Compound	Space group	System	Method	Remark	Result
Sr2HfGeO6	I4/m	elements: Ge and Hf	HSE06	-	energy cost of the most favourable interchange of one germanium atom and one hafnium atom 1.17 eV
Ca3Zn3Al10Te20	P1	-	r2SCAN	-	bulk modulus B0 29 GPa
Pd3As	I-4	(110) surface	r2SCAN	-	adsorption energy of intact H2 (r²SCAN) -0.21 eV
Rb3TlBi4Se8	R-3m	-	r2SCAN+rVV10	-	density 6.42 g/cm³; energy above the convex hull of competing phases 1 meV per atom; atomization energy per atom 3.09 eV atom⁻¹
pyrochlore Lu2Mn2O7 (111) surface	-	-	r2SCAN	may be polar	surface energy γ 1.6 J/m^2
orthorhombic palladium monosilicide (013) surface	-	-	r2SCAN+rVV10	-	surface energy γ 1.6 J/m^2
RaBa(O2)2 (201) surface	P2_1/m	-	r2SCAN+rVV10	-	ionisation energy I at the semilocal level 3.89 eV; CBM depth below vacuum (semi-local functional) -0.13 eV
Ni3ZnGaAl	Amm2	-	r2SCAN	-	ΔEf -0.4 eV atom⁻¹
rocksaline MgWN2	-	-	r2SCAN+rVV10	-	density 10.19 g/cm³; energy above the convex hull of competing phases -225 meV per atom; atomization energy per atom 6.09 eV atom⁻¹
KLi2AgP2O7	C2/c	-	HSE06	-	calculated VBM–CBM gap 5.0 eV
Hf3Pt2CuInSn2	P3m1	-	r2SCAN	-	bulk modulus B0 138 GPa
HgZn17PdTe18	Pmn21	(010) surface	r2SCAN	-	ionization energy 4.9 eV